{"compound": "Si(111), with one CH3 on each top Si atom", "system": "recoil ejection of Si(CH3) from the surface, whole Si(CH₃) group kicked along the outward surface normal, 3 Si–Si bonds to the surface, group's Si atom 2.30 Å below the topmost atom, 1.15 nm² cell, 0 K", "method": "r2SCAN", "remark": "this method missed its lab check on differences between elements' cohesive energies", "neutral Si(CH₃) removal energy at frozen geometry [eV]": 6.65}
{"compound": "initially bare Cu(111), then modified (added Cl: 1.5 per nm²)", "system": "recoil ejection of Cl from the surface, kick along the outward normal to the Cl atom, which has 3 Cl-Cu bonds to the surface and is outermost, 0.66 nm² cell at 0 K", "method": "r2SCAN+rVV10 on r2SCAN geometries", "remark": "the same calculation in r2SCAN missed its lab check on differences between elements' cohesive energies", "single-point removal energy of neutral Cl with no geometry optimization [eV]": 3.64}
{"compound": "α-cristobalite SiO2(101) with 4.9 Si-H per nm²", "system": "recoil ejection of O from the surface, O atom 1.34 Å below the topmost atom, with 2 O-Si bonds to the surface, recoil along the outward surface normal, 1.63 nm² cell, 0 K", "method": "r2SCAN+rVV10 on r2SCAN geometries", "remark": "not checked against measurements", "single-point removal energy of neutral O with no geometry optimization [eV]": 9.57}
{"compound": "Si0.5Ge0.5(100)-(2×1), with one H on each dimer atom, then modified (H replaced by F: 3.3 per nm²)", "system": "recoil ejection of F from the surface, outermost F atom with 1 F-Si bond to the surface, recoil along the outward surface normal, 1.22 nm² cell, 0 K", "method": "RPBE on r2SCAN geometries", "remark": "not checked against measurements", "single-point removal energy of neutral F with no geometry optimization [eV]": 5.60}
{"compound": "rearranged form of bare β-Si3N4(0001)", "system": "recoil ejection of N from the surface, momentum imparted along the outward normal to the topmost atom, N, held to the surface by 2 N-Si bonds, 1.50 nm² surface cell at 0 K", "method": "r2SCAN", "remark": "not checked against measurements", "single-point removal energy of neutral N with no geometry optimization [eV]": 7.46}
{"compound": "fluorinated α-Al2O3(1-102), with 8.2 terminal F and 8.2 bridging F per nm²", "system": "recoil ejection of AlF from the surface, kick along the outward normal to the group AlF as a whole with ligands that it shared with its neighbours, which has 5 Al-O and 2 F-Al bonds to the surface and whose Al lies 3.19 Å below the highest atom, 1.22 nm² cell at 0 K", "method": "PBEsol on r2SCAN geometries", "remark": "not checked against measurements", "neutral AlF removal energy at frozen geometry [eV]": 14.00}
{"compound": "amorphous HfO2 with 6.7 OH per nm², then modified (OH replaced by Cl: 0.8 per nm²)", "system": "recoil ejection of Cl from the surface, outermost Cl atom with 1 Cl-Hf bond to the surface, recoil along the outward surface normal, 1.19 nm² cell, 0 K", "method": "r2SCAN", "remark": "not checked against measurements; a learned potential made the glass", "single-point removal energy of neutral Cl with no geometry optimization [eV]": 5.75}
{"compound": "(110)-oriented tungsten with 14.2 × 10¹⁴ hydrogen atoms/cm² added to its bare surface", "system": "recoil ejection of W from the surface, kick along the outward normal to the W atom, which has 10 W-W and 3 W-H bonds to the surface and lies 1.10 Å below the highest atom, 0.85 nm² cell at 0 K", "method": "PBEsol on r2SCAN geometries", "remark": "the same calculation in r2SCAN missed its lab check on differences between elements' cohesive energies; the free atom's calculated spin isn't the real one's", "single-point removal energy of neutral W with no geometry optimization [eV]": 11.41}